Relaxed structures from a DFT study of S on Au's site at the intrinsic stacking fault on (111) in Au (Fm-3m)

They can include metastable forms, forms that only their symmetry keeps from distorting, and reference structures, such as a clean host or a free molecule. Many lattices were held, and may come from another functional. Learned potentials proposed many of the starting structures, and made any amorphous part.

A periodic cell with the fault and a point defect at one site (131 Au and 1 S atoms), relaxed in r2SCAN:
132
Lattice="8.7537 -5.054 0 0 10.108 0 0 0 26.2549" pbc="T T T"
Au 5.837 -3.37 2.358
Au 1.459 -0.842 2.357
Au 4.377 -0.842 2.356
Au 7.296 -0.843 2.358
Au 0 1.684 2.357
Au 2.918 1.684 2.357
Au 5.835 1.684 2.358
Au 1.459 4.211 2.356
Au 4.375 4.211 2.358
Au 7.295 4.212 2.356
Au 0 6.74 2.358
Au 2.918 6.74 2.358
Au 7.295 -4.212 4.741
Au 2.918 -1.685 4.741
Au 5.832 -1.682 4.733
Au 1.459 0.842 4.738
Au 4.377 0.842 4.741
Au 7.295 0.842 4.742
Au 0 3.37 4.741
Au 2.918 3.37 4.741
Au 5.84 3.372 4.733
Au 1.459 5.892 4.733
Au 4.377 5.896 4.742
Au 0 8.423 4.741
Au 4.376 -2.524 7.124
Au 7.29 -2.524 7.107
Au 0.004 0.002 7.123
Au 2.914 0.002 7.123
Au 5.833 -0.001 7.124
Au 1.459 2.523 7.123
Au 4.382 2.53 7.107
Au 7.295 2.53 7.124
Au 0.002 5.052 7.124
Au 2.916 5.052 7.124
Au 5.838 5.053 7.124
Au 1.459 7.575 7.107
Au 5.834 -3.358 9.492
Au 1.459 -0.827 9.516
Au 4.355 -0.83 9.51
Au 7.284 -0.846 9.492
Au 0.013 1.677 9.516
Au 2.905 1.677 9.516
Au 5.838 1.696 9.492
Au 1.459 4.186 9.51
Au 4.387 4.208 9.492
Au 7.317 4.224 9.51
Au 0.009 6.731 9.492
Au 2.909 6.731 9.492
Au 7.278 -4.199 11.874
Au 5.822 -1.677 11.895
Au 8.734 -1.677 11.874
Au 7.295 0.842 11.893
Au 4.393 0.855 11.874
Au 2.937 3.377 11.874
Au 5.849 3.377 11.895
Au 1.459 5.881 11.895
Au 4.377 5.896 11.893
Au 0.003 8.403 11.874
Au 2.915 8.403 11.874
S 1.459 0.842 12.395
Au 8.705 -3.341 14.332
Au 4.388 -0.849 14.299
Au 7.289 -0.832 14.308
Au 2.967 1.713 14.332
Au 5.848 1.685 14.308
Au 8.747 1.674 14.308
Au 1.459 4.225 14.299
Au 4.383 4.222 14.308
Au 7.284 4.205 14.299
Au 2.924 6.728 14.308
Au 5.823 6.739 14.308
Au 1.459 9.209 14.332
Au 7.294 -4.211 16.699
Au 2.918 -1.685 16.699
Au 5.832 -1.682 16.709
Au 1.459 0.842 16.701
Au 4.377 0.843 16.699
Au 7.295 0.842 16.713
Au -0.001 3.37 16.699
Au 2.918 3.37 16.699
Au 5.84 3.372 16.709
Au 1.459 5.892 16.709
Au 4.377 5.896 16.713
Au 0 8.423 16.699
Au 7.292 -2.526 19.086
Au 0 0 19.086
Au 2.918 0 19.086
Au 5.832 0.004 19.085
Au 8.752 -0.005 19.085
Au 1.459 2.527 19.086
Au 4.379 2.528 19.086
Au 7.3 2.528 19.085
Au 2.92 5.049 19.085
Au 5.84 5.058 19.085
Au 1.459 7.578 19.086
Au 4.371 7.582 19.085
Au 5.834 -3.369 21.466
Au 1.459 -0.843 21.468
Au 4.376 -0.842 21.467
Au 7.294 -0.841 21.466
Au 0 1.685 21.468
Au 2.918 1.685 21.468
Au 5.838 1.685 21.466
Au 1.459 4.211 21.467
Au 4.378 4.213 21.466
Au 7.295 4.212 21.467
Au -0.001 6.737 21.466
Au 2.919 6.737 21.466
Au 7.293 -4.211 23.849
Au 5.835 -1.684 23.846
Au 8.753 -1.683 23.849
Au 1.459 0.842 23.848
Au 4.378 0.843 23.849
Au 2.919 3.37 23.849
Au 5.836 3.37 23.846
Au 1.459 5.896 23.846
Au 0 8.422 23.849
Au 2.918 8.422 23.849
Au 7.295 0.842 23.851
Au 4.377 5.896 23.851
Au 4.378 -2.526 26.23
Au 7.293 -2.526 26.23
Au 0 0 26.228
Au 2.918 0 26.228
Au 5.835 -0.001 26.23
Au 1.459 2.527 26.228
Au 4.378 2.528 26.23
Au 7.294 2.528 26.23
Au 0.001 5.054 26.23
Au 2.917 5.054 26.23
Au 5.836 5.053 26.23
Au 1.459 7.579 26.23

A periodic cell with the fault and a point defect at one site (131 Au and 1 S atoms), relaxed in r2SCAN:
132
Lattice="8.7537 -5.054 0 0 10.108 0 0 0 26.2549" pbc="T T T"
Au 7.289 -0.839 2.349
Au 2.918 1.685 2.349
Au 7.301 4.215 2.349
Au 2.918 6.731 2.349
Au 5.836 -3.369 2.356
Au 8.753 -3.369 2.357
Au 4.377 -0.843 2.357
Au 5.837 1.685 2.357
Au 1.458 4.212 2.357
Au 4.378 4.212 2.357
Au 0 6.739 2.356
Au 1.459 9.265 2.357
Au 7.296 -4.211 4.74
Au 5.835 -1.683 4.74
Au 8.745 -1.68 4.722
Au 1.462 0.844 4.736
Au 4.374 0.844 4.736
Au 7.293 0.843 4.74
Au 2.918 3.366 4.736
Au 5.845 3.374 4.722
Au 1.46 5.895 4.74
Au 4.376 5.895 4.74
Au 0.001 8.425 4.74
Au 2.918 8.413 4.722
Au 7.297 -2.52 7.111
Au 0.016 0.009 7.122
Au 2.918 0.016 7.124
Au 5.819 0.009 7.122
Au 8.749 -0.005 7.111
Au 1.473 2.519 7.124
Au 4.363 2.519 7.124
Au 7.293 2.534 7.111
Au 2.918 5.035 7.122
Au 5.841 5.049 7.111
Au 1.466 7.579 7.111
Au 4.37 7.579 7.111
Au 5.836 -3.369 9.494
Au 8.749 -3.36 9.483
Au 4.371 -0.851 9.483
Au 7.284 -0.836 9.501
Au 5.841 1.694 9.483
Au 1.448 4.211 9.483
Au 4.387 4.211 9.483
Au 7.305 4.218 9.501
Au 0 6.739 9.494
Au 2.918 6.727 9.501
Au 1.465 9.257 9.483
S 2.918 1.685 10.003
Au 7.288 -4.203 11.898
Au 5.831 -1.695 11.898
Au 8.733 -1.673 11.897
Au 1.413 0.816 11.942
Au 4.423 0.816 11.942
Au 7.301 0.851 11.898
Au 2.918 3.422 11.942
Au 5.857 3.381 11.897
Au 1.448 5.898 11.898
Au 4.388 5.898 11.898
Au 0.004 8.413 11.898
Au 2.918 8.399 11.897
Au 5.836 -3.369 14.317
Au 8.753 -3.369 14.31
Au 4.377 -0.843 14.31
Au 7.296 -0.843 14.313
Au 2.918 1.685 14.328
Au 5.837 1.685 14.31
Au 1.458 4.213 14.31
Au 4.377 4.213 14.31
Au 7.294 4.211 14.313
Au 0 6.739 14.317
Au 2.918 6.74 14.313
Au 1.458 9.265 14.31
Au 7.298 -4.208 16.704
Au 5.832 -1.684 16.704
Au 8.751 -1.683 16.699
Au 1.458 0.842 16.711
Au 4.378 0.842 16.711
Au 7.292 0.846 16.704
Au 2.918 3.371 16.711
Au 5.839 3.371 16.699
Au 1.457 5.892 16.704
Au 4.378 5.892 16.704
Au 0.004 8.424 16.704
Au 2.918 8.42 16.699
Au 7.294 -2.526 19.083
Au 2.918 -0.003 19.086
Au 5.837 -0.001 19.087
Au 8.753 0.001 19.083
Au 1.457 2.528 19.086
Au 4.379 2.528 19.086
Au 7.296 2.528 19.083
Au 2.918 5.056 19.087
Au 5.837 5.055 19.083
Au 8.752 5.053 19.087
Au 1.459 7.58 19.083
Au 4.377 7.58 19.083
Au 5.836 -3.369 21.467
Au 8.752 -3.369 21.467
Au 4.377 -0.844 21.467
Au 7.294 -0.842 21.466
Au 2.918 1.685 21.465
Au 5.837 1.685 21.467
Au 1.458 4.213 21.467
Au 4.378 4.213 21.467
Au 7.295 4.212 21.466
Au 0 6.739 21.467
Au 2.918 6.738 21.466
Au 1.459 9.264 21.467
Au 7.295 -4.211 23.849
Au 5.836 -1.685 23.849
Au 8.752 -1.683 23.846
Au 1.46 0.843 23.844
Au 4.376 0.843 23.844
Au 7.295 0.843 23.849
Au 2.918 3.369 23.844
Au 5.838 3.371 23.846
Au 1.459 5.896 23.849
Au 4.377 5.896 23.849
Au 0 8.423 23.849
Au 2.918 8.421 23.846
Au 4.377 -2.527 26.23
Au 7.295 -2.527 26.23
Au 0.003 0.002 26.226
Au 2.918 -0.001 26.227
Au 5.832 0.002 26.226
Au 1.458 2.528 26.227
Au 4.378 2.528 26.227
Au 7.294 2.527 26.23
Au 0 5.054 26.23
Au 2.918 5.05 26.226
Au 5.835 5.054 26.23
Au 1.459 7.581 26.23

A periodic cell with the fault and a point defect at one site (131 Au and 1 S atoms), relaxed in r2SCAN:
132
Lattice="8.7537 -5.054 0 0 10.108 0 0 0 26.2549" pbc="T T T"
Au 5.835 -3.369 2.355
Au 1.459 -0.842 2.357
Au 4.378 -0.843 2.36
Au 7.295 -0.842 2.36
Au 0 1.685 2.357
Au 2.919 1.685 2.355
Au 5.835 1.684 2.36
Au 1.459 4.212 2.36
Au 4.376 4.211 2.36
Au 7.295 4.212 2.357
Au 0 6.738 2.355
Au 2.918 6.738 2.36
Au 7.291 -4.21 4.734
Au 2.915 -1.683 4.744
Au 5.836 -1.685 4.741
Au 1.462 0.844 4.734
Au 4.376 0.843 4.741
Au 7.295 0.843 4.741
Au 0 3.366 4.744
Au 2.918 3.369 4.741
Au 5.839 3.371 4.744
Au 1.458 5.897 4.741
Au 4.378 5.897 4.741
Au 0 8.419 4.734
Au 4.377 -2.527 7.127
Au 7.292 -2.523 7.128
S 0 0 7.129
Au 2.923 0 7.128
Au 5.836 0 7.127
Au 1.462 2.531 7.128
Au 4.377 2.527 7.127
Au 7.292 2.523 7.128
Au 0 5.054 7.127
Au 2.918 5.054 7.127
Au 5.831 5.054 7.128
Au 1.461 7.577 7.128
Au 5.838 -3.371 9.511
Au 1.462 -0.844 9.521
Au 4.376 -0.842 9.514
Au 7.295 -0.843 9.514
Au 0 1.688 9.521
Au 2.916 1.683 9.511
Au 5.836 1.685 9.514
Au 1.459 4.211 9.514
Au 4.378 4.212 9.514
Au 7.292 4.21 9.521
Au 0 6.741 9.511
Au 2.918 6.739 9.514
Au 7.294 -4.211 11.907
Au 2.92 -1.686 11.908
Au 5.835 -1.683 11.905
Au 1.46 0.843 11.907
Au 4.378 0.842 11.905
Au 7.294 0.841 11.905
Au 0 3.371 11.908
Au 2.918 3.37 11.905
Au 5.834 3.368 11.908
Au 1.46 5.895 11.905
Au 4.376 5.896 11.905
Au 0 8.423 11.907
Au 5.835 -3.369 14.308
Au 1.458 -0.842 14.313
Au 4.375 -0.84 14.31
Au 7.294 -0.846 14.31
Au 0 1.683 14.313
Au 2.919 1.685 14.308
Au 5.839 1.686 14.31
Au 1.46 4.208 14.31
Au 4.379 4.214 14.31
Au 7.296 4.212 14.313
Au 0 6.737 14.308
Au 2.915 6.74 14.31
Au 7.295 -4.212 16.705
Au 2.918 -1.685 16.703
Au 5.835 -1.685 16.7
Au 1.459 0.842 16.705
Au 4.377 0.843 16.7
Au 7.296 0.842 16.7
Au 0 3.369 16.703
Au 2.919 3.369 16.7
Au 5.836 3.369 16.703
Au 1.458 5.896 16.7
Au 4.377 5.897 16.7
Au 0 8.423 16.705
Au 4.377 -2.527 19.085
Au 7.294 -2.525 19.085
Au 0 0 19.087
Au 2.92 0 19.085
Au 5.836 0 19.083
Au 1.46 2.529 19.085
Au 4.377 2.527 19.085
Au 7.294 2.525 19.085
Au 0 5.054 19.085
Au 2.918 5.054 19.083
Au 5.834 5.054 19.085
Au 1.46 7.579 19.085
Au 5.834 -3.368 21.466
Au 1.459 -0.843 21.465
Au 4.377 -0.842 21.467
Au 7.294 -0.842 21.467
Au 0 1.685 21.465
Au 2.919 1.686 21.466
Au 5.836 1.684 21.467
Au 1.46 4.212 21.467
Au 4.376 4.212 21.467
Au 7.294 4.211 21.465
Au 0 6.737 21.466
Au 2.918 6.738 21.467
Au 7.294 -4.211 23.848
Au 2.918 -1.685 23.849
Au 1.46 0.843 23.848
Au 0 3.37 23.849
Au 5.835 3.369 23.849
Au 0 8.422 23.848
Au 5.836 -1.685 23.851
Au 4.377 0.842 23.851
Au 7.295 0.842 23.851
Au 2.918 3.369 23.851
Au 1.459 5.896 23.851
Au 4.377 5.896 23.851
Au 4.378 -2.527 26.234
Au 7.296 -2.525 26.23
Au 0 0 26.227
Au 2.919 -0.002 26.23
Au 5.836 0 26.23
Au 1.458 2.529 26.23
Au 4.376 2.527 26.234
Au 7.293 2.527 26.23
Au 0 5.055 26.234
Au 2.918 5.054 26.23
Au 5.835 5.052 26.23
Au 1.461 7.581 26.23

A periodic cell with the fault and a point defect at one site (131 Au and 1 S atoms), relaxed in r2SCAN:
132
Lattice="8.7537 -5.054 0 0 10.108 0 0 0 26.2549" pbc="T T T"
Au 5.836 -3.369 2.361
Au 8.749 -3.369 2.361
Au 4.379 -0.847 2.361
Au 7.295 -0.842 2.361
S 2.918 1.685 2.361
Au 5.841 1.685 2.361
Au 1.456 4.216 2.361
Au 4.379 4.216 2.361
Au 7.295 4.212 2.361
Au 0 6.739 2.361
Au 2.918 6.739 2.361
Au 1.456 9.261 2.361
Au 7.296 -4.212 4.748
Au 2.918 -1.682 4.745
Au 5.836 -1.684 4.748
Au 7.294 0.842 4.748
Au 0.003 3.368 4.745
Au 5.833 3.368 4.745
Au 1.46 5.896 4.748
Au 4.376 5.896 4.748
Au 0 8.424 4.748
Au 1.456 0.84 4.755
Au 4.38 0.84 4.755
Au 2.918 3.373 4.755
Au 4.377 -2.528 7.129
Au 7.294 -2.527 7.129
Au 2.918 0 7.132
Au 5.837 -0.001 7.133
Au 1.459 2.527 7.132
Au 4.377 2.527 7.132
Au 7.295 2.527 7.129
Au -0.001 5.054 7.129
Au 2.918 5.055 7.133
Au 5.836 5.054 7.129
Au 8.753 5.053 7.133
Au 1.459 7.58 7.129
Au 5.836 -3.369 9.512
Au 1.46 -0.844 9.512
Au 4.376 -0.844 9.512
Au 7.294 -0.842 9.509
Au -0.001 1.686 9.512
Au 2.918 1.685 9.516
Au 5.837 1.686 9.512
Au 1.457 4.212 9.512
Au 4.379 4.212 9.512
Au 7.296 4.212 9.509
Au 0 6.739 9.512
Au 2.918 6.738 9.509
Au 7.295 -4.211 11.902
Au 5.835 -1.685 11.902
Au 8.752 -1.684 11.904
Au 1.458 0.842 11.905
Au 4.377 0.842 11.905
Au 7.294 0.843 11.902
Au 2.918 3.37 11.905
Au 5.837 3.37 11.904
Au 1.459 5.896 11.902
Au 4.377 5.896 11.902
Au 0.001 8.423 11.902
Au 2.918 8.422 11.904
Au 5.836 -3.369 14.308
Au 8.752 -3.369 14.31
Au 4.378 -0.844 14.31
Au 7.296 -0.843 14.31
Au 2.918 1.685 14.309
Au 5.837 1.685 14.31
Au 1.458 4.213 14.31
Au 4.378 4.213 14.31
Au 7.294 4.211 14.31
Au 0 6.739 14.308
Au 2.918 6.739 14.31
Au 1.458 9.264 14.31
Au 7.295 -4.211 16.702
Au 5.835 -1.685 16.702
Au 8.752 -1.684 16.701
Au 1.459 0.842 16.7
Au 4.377 0.842 16.7
Au 7.295 0.843 16.702
Au 2.918 3.37 16.7
Au 5.837 3.37 16.701
Au 1.458 5.896 16.702
Au 4.377 5.896 16.702
Au 0 8.423 16.702
Au 2.918 8.422 16.701
Au 4.377 -2.527 19.085
Au 7.295 -2.527 19.085
Au 0 0 19.083
Au 2.918 -0.001 19.082
Au 5.836 0 19.083
Au 1.458 2.527 19.082
Au 4.378 2.527 19.082
Au 7.295 2.527 19.085
Au 0 5.054 19.085
Au 2.918 5.054 19.083
Au 5.836 5.054 19.085
Au 1.459 7.581 19.085
Au 5.836 -3.369 21.465
Au 8.753 -3.371 21.465
Au 4.379 -0.842 21.465
Au 7.296 -0.843 21.468
Au 2.918 1.685 21.461
Au 5.837 1.683 21.465
Au 1.46 4.213 21.465
Au 4.376 4.213 21.465
Au 7.294 4.211 21.468
Au 0 6.739 21.465
Au 2.918 6.739 21.468
Au 1.457 9.266 21.465
Au 7.294 -4.212 23.849
Au 5.836 -1.685 23.849
Au 8.753 -1.684 23.844
Au 1.459 0.842 23.846
Au 4.377 0.842 23.846
Au 7.295 0.842 23.849
Au 2.918 3.369 23.846
Au 5.837 3.37 23.844
Au 1.459 5.897 23.849
Au 4.377 5.897 23.849
Au -0.001 8.423 23.849
Au 2.918 8.422 23.844
Au 4.376 -2.527 26.229
Au 7.296 -2.527 26.229
Au 0.003 0.001 26.232
Au 2.918 -0.004 26.222
Au 5.833 0.001 26.232
Au 1.455 2.529 26.222
Au 4.38 2.529 26.222
Au 7.294 2.527 26.229
Au 0 5.053 26.229
Au 2.918 5.051 26.232
Au 5.836 5.053 26.229
Au 1.46 7.581 26.229

A periodic cell with the fault and a point defect at one site (131 Au and 1 S atoms), relaxed in r2SCAN:
132
Lattice="8.7537 -5.054 0 0 10.108 0 0 0 26.2549" pbc="T T T"
Au 5.839 -3.371 2.362
Au 1.462 -0.844 2.372
Au 4.376 -0.843 2.365
Au 7.295 -0.843 2.365
Au 0 1.689 2.372
Au 2.915 1.683 2.362
Au 5.836 1.685 2.365
Au 1.458 4.211 2.365
Au 4.378 4.211 2.365
Au 7.291 4.21 2.372
Au 0 6.742 2.362
Au 2.918 6.739 2.365
Au 7.295 -4.212 4.749
Au 5.835 -1.684 4.746
Au 1.459 0.842 4.749
Au 4.378 0.843 4.746
Au 7.295 0.842 4.746
Au 2.918 3.37 4.746
Au 1.459 5.896 4.746
Au 4.376 5.897 4.746
Au 0 8.423 4.749
Au 2.919 -1.685 4.75
Au 0 3.37 4.75
Au 5.835 3.369 4.75
Au 4.376 -2.526 7.127
Au 7.293 -2.527 7.129
Au 0 0 7.133
Au 2.919 0.002 7.129
Au 5.836 0 7.129
Au 1.461 2.527 7.129
Au 4.378 2.527 7.127
Au 7.296 2.525 7.129
Au 0 5.053 7.127
Au 2.918 5.054 7.129
Au 5.835 5.056 7.129
Au 1.458 7.579 7.129
Au 5.835 -3.369 9.51
Au 1.46 -0.843 9.512
Au 4.376 -0.842 9.509
Au 7.295 -0.843 9.509
Au 0 1.685 9.512
Au 2.919 1.685 9.51
Au 5.836 1.685 9.509
Au 1.459 4.211 9.509
Au 4.377 4.212 9.509
Au 7.294 4.211 9.512
Au 0 6.738 9.51
Au 2.918 6.739 9.509
Au 7.294 -4.211 11.905
Au 2.919 -1.685 11.904
Au 5.835 -1.684 11.902
Au 1.46 0.843 11.905
Au 4.378 0.842 11.902
Au 7.294 0.842 11.902
Au 0 3.37 11.904
Au 2.918 3.37 11.902
Au 5.835 3.369 11.904
Au 1.459 5.896 11.902
Au 4.376 5.896 11.902
Au 0 8.422 11.905
Au 5.835 -3.369 14.307
Au 1.46 -0.843 14.307
Au 4.378 -0.842 14.309
Au 7.294 -0.842 14.309
Au 0 1.686 14.307
Au 2.919 1.685 14.307
Au 5.835 1.684 14.309
Au 1.459 4.212 14.309
Au 4.376 4.212 14.309
Au 7.294 4.211 14.307
Au 0 6.738 14.307
Au 2.918 6.738 14.309
Au 7.294 -4.211 16.699
Au 2.919 -1.685 16.701
Au 5.836 -1.685 16.702
Au 1.46 0.843 16.699
Au 4.376 0.842 16.702
Au 7.295 0.843 16.702
Au 0 3.37 16.701
Au 2.918 3.369 16.702
Au 5.835 3.369 16.701
Au 1.459 5.897 16.702
Au 4.377 5.896 16.702
Au 0 8.423 16.699
Au 4.378 -2.527 19.085
Au 7.296 -2.525 19.082
Au 0 0 19.079
Au 2.919 -0.002 19.082
Au 5.836 0 19.082
Au 1.458 2.529 19.082
Au 4.376 2.526 19.085
Au 7.293 2.527 19.082
Au 0 5.055 19.085
Au 2.918 5.054 19.082
Au 5.835 5.052 19.082
Au 1.461 7.581 19.082
Au 5.835 -3.369 21.461
Au 1.459 -0.842 21.463
Au 4.378 -0.843 21.466
Au 7.295 -0.842 21.466
Au 0 1.685 21.463
Au 2.919 1.685 21.461
Au 5.835 1.684 21.466
Au 1.459 4.212 21.466
Au 4.376 4.211 21.466
Au 7.295 4.212 21.463
Au 0 6.738 21.461
Au 2.918 6.738 21.466
Au 7.291 -4.21 23.839
Au 2.915 -1.683 23.85
Au 5.836 -1.685 23.846
Au 1.462 0.844 23.839
Au 4.376 0.843 23.846
Au 7.295 0.843 23.846
Au 0 3.366 23.85
Au 2.918 3.369 23.846
Au 5.839 3.371 23.85
Au 1.458 5.897 23.846
Au 4.378 5.897 23.846
Au 0 8.419 23.839
Au 4.377 -2.527 26.233
Au 7.292 -2.523 26.233
S 0 0 26.233
Au 2.923 0 26.233
Au 5.836 0 26.233
Au 1.462 2.531 26.233
Au 4.377 2.527 26.233
Au 7.292 2.523 26.233
Au 0 5.054 26.233
Au 2.918 5.054 26.233
Au 5.831 5.054 26.233
Au 1.462 7.577 26.233

A periodic cell with the fault and a point defect at one site (131 Au and 1 S atoms), relaxed in r2SCAN:
132
Lattice="8.7537 -5.054 0 0 10.108 0 0 0 26.2549" pbc="T T T"
Au 8.751 -3.376 2.355
Au 4.376 -0.848 2.352
Au 7.293 -0.848 2.358
Au 2.916 1.679 2.35
Au 5.835 1.678 2.355
Au 8.752 1.681 2.361
Au 1.457 4.207 2.351
Au 4.375 4.207 2.355
Au 7.292 4.205 2.361
Au 2.916 6.733 2.358
Au 5.836 6.731 2.361
Au 1.456 9.259 2.355
Au 5.831 -1.686 4.733
Au 1.459 0.839 4.731
Au 4.376 0.838 4.732
Au 7.291 0.84 4.736
Au 0 3.367 4.732
Au 2.917 3.365 4.732
Au 5.832 3.363 4.74
Au 1.459 5.887 4.732
Au 4.376 5.888 4.736
Au 7.296 5.891 4.739
Au -0.001 8.422 4.739
Au 2.92 8.419 4.733
Au 7.292 -2.521 7.105
Au 0.009 0.002 7.124
Au 2.915 -0.018 7.11
Au 5.833 0 7.118
Au 8.748 0.007 7.113
Au 1.444 2.529 7.11
Au 4.374 2.523 7.109
Au 7.302 2.534 7.118
Au 2.918 5.048 7.118
Au 5.848 5.053 7.119
Au 1.465 7.572 7.104
Au 4.383 7.569 7.114
Au 2.91 1.679 9.447
Au 5.861 -3.367 9.491
Au 4.379 -0.854 9.495
Au 1.464 -0.833 9.518
Au 7.301 -0.833 9.494
Au 0.012 1.68 9.518
Au 5.849 1.701 9.482
Au 1.45 4.217 9.494
Au 4.398 4.213 9.481
Au 7.324 4.226 9.521
Au 2.93 6.737 9.493
Au 0.018 6.756 9.49
Au 7.385 -4.208 11.903
Au 5.879 -1.759 11.898
Au 2.93 -1.689 11.901
Au 4.579 0.772 11.893
Au 7.331 0.844 11.894
Au 0.004 3.375 11.901
Au 5.881 3.391 11.899
Au 2.96 3.571 11.891
Au 4.397 5.918 11.894
Au 1.422 5.965 11.898
Au 0.057 8.495 11.902
S 2.152 1.24 12.011
Au 8.719 -3.366 14.319
Au 4.371 -0.871 14.321
Au 7.281 -0.829 14.313
Au 5.824 1.691 14.326
Au 8.749 1.69 14.316
Au 1.432 4.22 14.321
Au 4.377 4.194 14.324
Au 7.304 4.215 14.3
Au 2.924 6.719 14.315
Au 5.838 6.728 14.316
Au 1.446 9.233 14.319
Au 2.874 1.659 14.426
Au 2.916 -1.684 16.712
Au 5.841 -1.688 16.713
Au 1.422 0.818 16.737
Au 4.375 0.832 16.718
Au 7.298 0.835 16.711
Au 0.002 3.362 16.711
Au 2.912 3.369 16.719
Au 5.831 3.363 16.703
Au 8.737 3.356 16.718
Au 1.462 5.897 16.714
Au 4.375 5.897 16.711
Au 7.278 5.883 16.718
Au 7.293 -2.531 19.089
Au 2.915 -0.007 19.101
Au 5.83 -0.002 19.09
Au 8.752 -0.008 19.092
Au 1.455 2.521 19.102
Au 4.374 2.52 19.097
Au 7.286 2.517 19.091
Au 2.917 5.044 19.09
Au 5.827 5.045 19.091
Au 8.746 5.045 19.105
Au 1.458 7.575 19.089
Au 4.373 7.577 19.092
Au 8.749 -3.376 21.477
Au 4.376 -0.849 21.474
Au 7.293 -0.85 21.469
Au 2.914 1.677 21.479
Au 5.834 1.677 21.475
Au 8.752 1.68 21.465
Au 1.457 4.206 21.474
Au 4.373 4.206 21.475
Au 7.289 4.203 21.471
Au 2.915 6.733 21.468
Au 5.835 6.732 21.465
Au 1.456 9.257 21.478
Au 5.834 -1.692 23.85
Au 1.456 5.891 23.849
Au 8.749 -1.689 23.853
Au 1.456 0.835 23.855
Au 4.376 0.835 23.855
Au 7.293 0.837 23.851
Au 2.916 3.365 23.855
Au 5.835 3.364 23.854
Au 8.75 3.361 23.853
Au 4.376 5.89 23.85
Au 7.29 5.89 23.853
Au 2.916 8.414 23.854
Au 7.291 -2.533 26.232
Au 2.915 -0.007 26.229
Au 5.835 -0.007 26.229
Au 8.752 -0.006 26.232
Au 1.456 2.521 26.229
Au 4.377 2.522 26.229
Au 7.294 2.521 26.233
Au 2.915 5.049 26.229
Au 5.835 5.049 26.233
Au 8.751 5.048 26.23
Au 1.456 7.573 26.232
Au 4.375 7.574 26.232

A periodic cell with the fault and a point defect at one site (131 Au and 1 S atoms), relaxed in r2SCAN:
132
Lattice="8.7537 -5.054 0 0 10.108 0 0 0 26.2549" pbc="T T T"
Au 7.299 -0.817 2.348
Au 0.007 1.704 2.349
Au 2.926 1.708 2.347
Au 5.846 1.706 2.349
Au 7.307 4.237 2.348
Au 5.842 -3.345 2.353
Au 1.467 -0.82 2.35
Au 4.386 -0.819 2.352
Au 1.469 4.235 2.356
Au 4.383 4.235 2.356
Au 0.012 6.763 2.352
Au 2.927 6.766 2.361
Au 7.289 -4.188 4.734
Au 2.921 -1.656 4.735
Au 5.838 -1.66 4.737
Au 8.747 -1.659 4.721
Au 1.453 0.877 4.727
Au 4.393 0.876 4.727
Au 7.311 0.866 4.733
Au 2.922 3.387 4.739
Au 5.852 3.395 4.721
Au 1.467 5.913 4.74
Au 4.377 5.913 4.739
Au 0.008 8.449 4.736
Au 8.747 -5.033 7.117
Au 4.368 -2.513 7.11
Au 7.289 -2.514 7.113
Au 2.918 0.042 7.071
Au 5.843 0.021 7.116
Au 1.459 2.548 7.124
Au 7.3 2.541 7.111
Au 4.376 2.55 7.122
Au 0.009 5.06 7.119
Au 2.916 5.054 7.136
Au 5.826 5.06 7.118
Au 1.466 7.597 7.114
Au 5.829 -3.353 9.505
Au 8.733 -3.357 9.498
Au 4.456 -0.925 9.528
Au 7.34 -0.814 9.502
Au 5.851 1.7 9.496
Au 8.75 1.706 9.506
Au 1.483 4.159 9.507
Au 4.343 4.163 9.508
Au 7.241 4.241 9.504
Au 2.909 6.707 9.516
Au 1.374 9.196 9.531
S 2.936 1.073 9.592
Au 5.844 -1.718 11.934
Au 1.438 0.832 11.942
Au 4.377 0.834 11.944
Au 7.278 0.816 11.905
Au 8.731 3.335 11.933
Au 0.006 3.352 11.896
Au 2.91 3.37 11.905
Au 5.815 3.353 11.898
Au 1.443 5.869 11.9
Au 4.378 5.869 11.901
Au 7.296 5.871 11.906
Au 2.91 8.363 11.941
Au 8.746 -3.395 14.311
Au 4.367 -0.871 14.319
Au 7.287 -0.871 14.316
Au 2.91 1.67 14.32
Au 5.831 1.657 14.311
Au 8.751 1.65 14.319
Au 1.447 4.184 14.318
Au 4.378 4.182 14.319
Au 7.292 4.181 14.316
Au 2.914 6.693 14.33
Au 5.829 6.703 14.319
Au 1.458 9.237 14.319
Au 5.829 -1.708 16.706
Au 8.748 -1.712 16.704
Au 1.459 0.819 16.71
Au 4.373 0.82 16.71
Au 7.288 0.819 16.705
Au 2.916 3.344 16.709
Au 5.837 3.342 16.704
Au 1.454 5.868 16.711
Au 4.378 5.869 16.711
Au 7.297 5.873 16.704
Au 0.003 8.399 16.705
Au 2.916 8.399 16.709
Au 7.296 -2.542 19.084
Au 2.92 -0.016 19.092
Au 5.838 -0.015 19.087
Au 1.46 2.512 19.089
Au 4.38 2.512 19.089
Au 7.298 2.511 19.083
Au 0.002 5.036 19.082
Au 2.92 5.037 19.086
Au 5.839 5.038 19.083
Au 1.461 7.564 19.086
Au 4.378 7.564 19.087
Au 0.001 10.092 19.086
Au 5.841 -3.373 21.466
Au 4.384 -0.847 21.469
Au 7.302 -0.847 21.466
Au 0.004 1.681 21.467
Au 2.924 1.681 21.468
Au 5.844 1.682 21.468
Au 1.464 4.209 21.466
Au 4.384 4.21 21.467
Au 7.3 4.207 21.465
Au 0.007 6.734 21.465
Au 2.924 6.733 21.468
Au 1.463 9.26 21.467
Au 7.303 -4.203 23.847
Au 2.928 -1.679 23.844
Au 5.847 -1.677 23.847
Au 1.468 0.85 23.842
Au 4.387 0.851 23.844
Au 7.306 0.851 23.847
Au 0.009 3.379 23.846
Au 2.927 3.38 23.845
Au 5.846 3.379 23.845
Au 1.469 5.903 23.848
Au 4.387 5.903 23.849
Au 0.009 8.43 23.846
Au 4.387 -2.51 26.228
Au 7.305 -2.509 26.229
Au 0.011 0.018 26.221
Au 2.928 0.017 26.223
Au 5.845 0.018 26.222
Au 1.469 2.545 26.225
Au 4.387 2.546 26.224
Au 7.305 2.544 26.228
Au 0.012 5.071 26.231
Au 2.928 5.072 26.233
Au 5.844 5.071 26.231
Au 1.47 7.598 26.227
